First-principles data

Formula, System, Method, Remark, Result
"HexSH adsorbed on 4H-SiC(0001), with one OH on each top Si atom", "adsorbed without dissociation, 0.56/nm²", r2SCAN+rVV10, an idealized termination, "shortest hydrogen bond (S-H···O, from the adsorbate's H to the acceptor) 2.15 Å"
H₂O₂ on the (101) face of low-cristobalite SiO₂ bearing 4.9 single silanol groups per nm², "adsorbed without dissociation, 0.61/nm²", r2SCAN+rVV10, -, "shortest hydrogen bond (O-H···O, from the adsorbate's H to the acceptor) 1.66 Å; largest change in O-H bond length on adsorption 0.028 Å; largest change in O-O bond length on adsorption -0.002 Å"